Computed values

InSn2Ni3 in #63 / PET-OMat-S (machine-learned potential) / wavenumber of the lowest-lying optical phonon at the Brillouin zone centre (negative if imaginary) 87.80 cm^-1
C7H10O5 in P21, at 3 GPa / PET-OMAD-S+D3(BJ) (machine-learned potential) / wavenumber of the lowest-lying optical phonon at the Brillouin zone centre (negative if imaginary) 66.82 cm^-1
Hg2SnPb3Te6 in #156 / PET-OMat-S (machine-learned potential) / wavenumber of the lowest-lying optical phonon at the Brillouin zone centre (negative if imaginary) -29.94 cm^-1
Zn4Fe5Si in #123 / PET-OMat-S (machine-learned potential) / wavenumber of the lowest-lying optical phonon at the Brillouin zone centre (negative if imaginary) 64.43 cm^-1
PtCs2F5 in #123 / PET-MAD-S 1.6 (machine-learned potential) / wavenumber of the lowest-lying optical phonon at the Brillouin zone centre (negative if imaginary) 51.00 cm^-1
SnAl2CaO6 in #164 / rev-vdW-DF2 / wavenumber of the lowest-lying optical phonon at the Brillouin zone centre (negative if imaginary) 110.5 cm^-1
Cs2Te5 in C2/m / PET-MAD-S 1.6 (machine-learned potential) / wavenumber of the lowest-lying optical phonon at the Brillouin zone centre (negative if imaginary) 35.79 cm^-1
AuAg2In4 in C2/m / DFT-r2SCAN / wavenumber of the lowest-lying optical phonon at the Brillouin zone centre (negative if imaginary) 43.75 cm^-1
Mg3Pt2 in #164 / HSE12s / wavenumber of the lowest-lying optical phonon at the Brillouin zone centre (negative if imaginary) 86.63 cm^-1
C2H12F6N6Ti in C2/m, at 4 GPa / HSE06+D3(BJ) / wavenumber of the lowest-lying optical phonon at the Brillouin zone centre (negative if imaginary) 44.39 cm^-1
NbTaZr in #156 / MACE-MPA-0 (machine-learned potential) / wavenumber of the lowest-lying optical phonon at the Brillouin zone centre (negative if imaginary) 92.15 cm^-1
SnGeIn4Se8 in #160 / MACE-MPA-0 (machine-learned potential) / wavenumber of the lowest-lying optical phonon at the Brillouin zone centre (negative if imaginary) 20.62 cm^-1
HfTaO4 in P-421m / PET-OMat-S (machine-learned potential) / wavenumber of the lowest-lying optical phonon at the Brillouin zone centre (negative if imaginary) 87.80 cm^-1
GaCdSbSe in #160 / PET-OMat-S (machine-learned potential) / wavenumber of the lowest-lying optical phonon at the Brillouin zone centre (negative if imaginary) 36.73 cm^-1
CoMnS3 in P21/m / PET-OMat-S (machine-learned potential) / wavenumber of the lowest-lying optical phonon at the Brillouin zone centre (negative if imaginary) 110.0 cm^-1
C20H18 in #5, at 4.5 GPa / r2SCAN+D3(BJ) / wavenumber of the lowest-lying optical phonon at the Brillouin zone centre (negative if imaginary) 75.48 cm^-1
Co7Mo in #187 / EAM (force field) / wavenumber of the lowest-lying optical phonon at the Brillouin zone centre (negative if imaginary) 69.17 cm^-1
BaCsAs in #189 / DFT-r2SCAN / wavenumber of the lowest-lying optical phonon at the Brillouin zone centre (negative if imaginary) -56.10 cm^-1
ScAg2O4 in I41/a / SevenNet-l3i5 (machine-learned potential) / wavenumber of the lowest-lying optical phonon at the Brillouin zone centre (negative if imaginary) 100.6 cm^-1
SbTlF6 in #148 / AM05 / wavenumber of the lowest-lying optical phonon at the Brillouin zone centre (negative if imaginary) 50.29 cm^-1
CuPtCo2 in #99 / EAM (force field) / wavenumber of the lowest-lying optical phonon at the Brillouin zone centre (negative if imaginary) 97.91 cm^-1
Pt6MnIn5 in #71 / DFT-PBEsol / wavenumber of the lowest-lying optical phonon at the Brillouin zone centre (negative if imaginary) 21.52 cm^-1
Bi4Hg3La3 in #220 / MACE-MPA-0 (machine-learned potential) / wavenumber of the lowest-lying optical phonon at the Brillouin zone centre (negative if imaginary) 16.31 cm^-1
Al2CoRh2 in #139 / PET-OMat-S (machine-learned potential) / wavenumber of the lowest-lying optical phonon at the Brillouin zone centre (negative if imaginary) 134.3 cm^-1
Hf6P2As in #189 / PET-OMat-S (machine-learned potential) / wavenumber of the lowest-lying optical phonon at the Brillouin zone centre (negative if imaginary) 54.82 cm^-1
Nb2Co2GaBi in I-42d / HSE12s / wavenumber of the lowest-lying optical phonon at the Brillouin zone centre (negative if imaginary) 84.57 cm^-1
Ag2Au6GaSb in C2 / PET-OMAD-S (machine-learned potential) / wavenumber of the lowest-lying optical phonon at the Brillouin zone centre (negative if imaginary) 22.44 cm^-1
CuAgK2Te2 in #187 / DFT-PBEsol / wavenumber of the lowest-lying optical phonon at the Brillouin zone centre (negative if imaginary) 38.02 cm^-1
NbVCN in #12 / PET-MAD-S 1.6 (machine-learned potential) / wavenumber of the lowest-lying optical phonon at the Brillouin zone centre (negative if imaginary) 151.8 cm^-1
GaAlIn6P8 in #38 / MACE-MPA-0 (machine-learned potential) / wavenumber of the lowest-lying optical phonon at the Brillouin zone centre (negative if imaginary) 58.99 cm^-1
AlNiLa2O6 in #148 / MACE-MPA-0 (machine-learned potential) / wavenumber of the lowest-lying optical phonon at the Brillouin zone centre (negative if imaginary) 59.25 cm^-1
LiSmO2 in #166 / MACE-MPA-0 (machine-learned potential) / wavenumber of the lowest-lying optical phonon at the Brillouin zone centre (negative if imaginary) 156.5 cm^-1